compound, space group, case, functional, remark, result
Ta2Nb2AsN3, Pmm2, +1.6% biaxial strain in the (001) plane, BEEF-vdW, -, average volume per atom 12.9 A^3/atom
La2ZnCd3, "P-6m2, hexagonal", -, HSE, -, polycrystalline longitudinal sound velocity 3.317 km s⁻¹; polycrystalline shear wave velocity 1.844 km s⁻¹; Debye temperature ΘD from the average sound velocity 205.6 K
Sc3Ru2Pt, "Cmmm, orthorhombic", -, r²SCAN, -, calculated energy band gap 0.00 eV
MgCa2F6, "P-31m, trigonal", [0001] axis strained uniaxially by +1.5%, GGA-PBEsol, -, "E_strained − E_unstrained 0.465 meV/atom; uniaxial stress (+ tensile, − compressive) 0.749 GPa"
TaNb2N3, Cm, -, PET-OMAD-S (machine-learned potential), -, average volume per atom 10.7 A^3/atom
Mg2CdZnO4, "Amm2, orthorhombic", -, GGA-PBEsol, -, average volume per atom 12.8 A^3/atom
Mg3Au2Zn, "Cmmm, orthorhombic", -, GGA-PBEsol, without LO-TO splitting, maximum zone-center phonon frequency (no LO-TO splitting) 270 cm-1
GaTe, Cm, -, rVV10, -, highest phonon frequency at q = 0 for the cell used in the calculation 263.6 cm-1